First-principles data

| crystal | symmetry | system | theory | remark | result |
|---|---|---|---|---|---|
| TiW3 | Immm | (001) surface | RPBE | on the TiW side of (001), with the saddle 0.07 eV below the gas | dissociative adsorption barrier of gas-phase H<sub>2</sub>O (RPBE) 0.00 eV |
| W3Mo | Fm-3m | (110) surface | RPBE | on (110), O next to W, H to Mo and W | dissociative adsorption barrier of gas-phase H<sub>2</sub>O (RPBE) 0.18 eV; activation barrier E<sub>a</sub> for H<sub>2</sub>O(ads) dissociation calculated with the RPBE functional 0.53 eV; RPBE energy of the H<sub>2</sub>O dissociation transition state relative to the gas-phase molecule and clean surface 0.18 eV; final-state energy E<sub>FS</sub> for H<sub>2</sub>O dissociation (adjacent fragments, RPBE) -1.31 eV |
| B1 titanium(IV) carbide | - | (1 0 0) slab | RPBE | on (100), O next to Ti, H to C and Ti | dissociative adsorption barrier of gas-phase H<sub>2</sub>O (RPBE) 0.35 eV; activation barrier E<sub>a</sub> for H<sub>2</sub>O(ads) dissociation calculated with the RPBE functional 0.59 eV; RPBE energy of the H<sub>2</sub>O dissociation transition state relative to the gas-phase molecule and clean surface 0.35 eV |
| Ni2 Th1 Zn9 | I4<sub>1</sub>/amd | (2 1 0) slab | RPBE | on (210), with the saddle 0.31 eV below the gas | dissociative adsorption barrier of gas-phase H<sub>2</sub>O (RPBE) 0.00 eV |
| Pd4Au | I4/m | (121) surface | RPBE | on (121), next to Pd | dissociative adsorption barrier of gas-phase H<sub>2</sub>O (RPBE) 1.10 eV; RPBE energy of the H<sub>2</sub>O dissociation transition state relative to the gas-phase molecule and clean surface 1.10 eV; final-state energy E<sub>FS</sub> for H<sub>2</sub>O dissociation (adjacent fragments, RPBE) 0.54 eV |
| Ag1 Mg3 O4 | Pm-3m | (1 0 0) slab | the study of a molecule's splitting in DFT (RPBE, on a path from the gas that only a learned potential relaxed) | on the MgO side of (100) | dissociative adsorption barrier of gas-phase H<sub>2</sub>O (RPBE) 0.00 eV |
| Hf3 Sb1 | I-4 | (1 1 0) slab | RPBE | on (110), with the saddle 0.46 eV below the gas | dissociative adsorption barrier of gas-phase H<sub>2</sub>O (RPBE) 0.00 eV |
| Pb1 Pt5 Si1 | P4/mmm | (0 0 1) slab | RPBE | on the Pt side of (001), next to Pt | dissociative adsorption barrier of gas-phase H<sub>2</sub>O (RPBE) 0.72 eV; activation barrier E<sub>a</sub> for H<sub>2</sub>O(ads) dissociation calculated with the RPBE functional 0.85 eV; RPBE energy of the H<sub>2</sub>O dissociation transition state relative to the gas-phase molecule and clean surface 0.72 eV; final-state energy E<sub>FS</sub> for H<sub>2</sub>O dissociation (adjacent fragments, RPBE) 0.25 eV |
| Mg1 Mn6 Sn6 | P6/mmm | (0001) slab | RPBE | on the first side of (0001), next to Mn | dissociative adsorption barrier of gas-phase H<sub>2</sub>O (RPBE) 0.85 eV; RPBE energy of the H<sub>2</sub>O dissociation transition state relative to the gas-phase molecule and clean surface 0.846 eV; final-state energy E<sub>FS</sub> for H<sub>2</sub>O dissociation (adjacent fragments, RPBE) -0.84 eV |
| Mo1 Ta7 | Cmmm | (0 4 1) slab | RPBE | on (041), with the saddle 0.09 eV below the gas | dissociative adsorption barrier of gas-phase H<sub>2</sub>O (RPBE) 0.00 eV |
| Al12 La1 | I4/mmm | (1 0 0) slab | RPBE | on the Al side of (100), nearest to Al | dissociative adsorption barrier of gas-phase H<sub>2</sub>O (RPBE) 0.43 eV; activation barrier E<sub>a</sub> for H<sub>2</sub>O(ads) dissociation calculated with the RPBE functional 0.55 eV; RPBE energy of the H<sub>2</sub>O dissociation transition state relative to the gas-phase molecule and clean surface 0.43 eV |
| Ba1 Cu2 Sb2 | I4/mmm | (1 1 6) slab | RPBE | on (116), O next to Ba and Cu, H to Cu and Sb | dissociative adsorption barrier of gas-phase H<sub>2</sub>O (RPBE) 0.74 eV; activation barrier E<sub>a</sub> for H<sub>2</sub>O(ads) dissociation calculated with the RPBE functional 1.21 eV; RPBE energy of the H<sub>2</sub>O dissociation transition state relative to the gas-phase molecule and clean surface 0.736 eV |
| C2 Hf1 Ta1 | R-3m | (10-14) slab | RPBE | on (10−14), with the saddle 0.02 eV below the gas | dissociative adsorption barrier of gas-phase H<sub>2</sub>O (RPBE) 0.00 eV |
| Cu2 Hf1 Sn1 | Fm-3m | (1 1 0) slab | RPBE | on (110), with the saddle 0.13 eV below the gas | dissociative adsorption barrier of gas-phase H<sub>2</sub>O (RPBE) 0.00 eV |
| As2 Sc7 Te2 | Imm2 | (0 1 0) slab | RPBE | on the Sc side of (010), with the saddle 0.54 eV below the gas | dissociative adsorption barrier of gas-phase H<sub>2</sub>O (RPBE) 0.00 eV |
| BeGeSb2 | I-42d | (110) surface | RPBE | on (110), with the saddle 0.12 eV below the gas | dissociative adsorption barrier of gas-phase H<sub>2</sub>O (RPBE) 0.00 eV |